Crystal & Space group & Functional & Remark & Relative energy E_rel (reference: R3m structure) [meV per atom] \\
\hline
4H-SiC & - & DFT (PBEsol) & - & -0.48 \\
4H-ZnS & P63mc & DFT (PBE) & - & 0.51 \\
SrTiO3 & P4mm & rigid-ion Morse (force field) & - & 0.00 \\
cubic perovskite PbTiO3 & - & PBEsol+U & - & 6.47 \\
MgZnO2 & P3m1 & WC & doubtful: it includes the strain energy of another functional's geometry & -15.68 \\
CdZnSe2 & P3m1 & Stillinger-Weber (force field) & - & 0.00 \\
KNbO3 & Pm-3m & DFT (PBE) & - & 13.84 \\
rhombohedral GeSb2Te4 & - & r2SCAN meta-GGA & doubtful: it includes the strain energy of another functional's geometry & 129.4 \\